V_O near the Al2O3/In0.5Ga0.5As(001) interface (As-terminated In0.5Ga0.5As), located 1.8 Å into the amorphous Al2O3 film from interface 1, the upper As-terminated (001) In0.5Ga0.5As surface by r2SCAN (remark: one site in one model; one charge is only metastable; the carrier is trapped on other atoms nearby; the same calculation in HSE06 missed its lab check) -> +1/0 trap level above the In0.5Ga0.5As valence band edge -0.43 eV